monoclinic Ba₄Ca₅Se₃Te₆ (No. 5)
functional: MS1
remark: doubtful: it includes the strain energy of another functional's geometry
mixing enthalpy with respect to P3̄m1 Ca₃SeTe₂ and P3̄m1 Ba₃SeTe₂: 46.12 meV atom⁻¹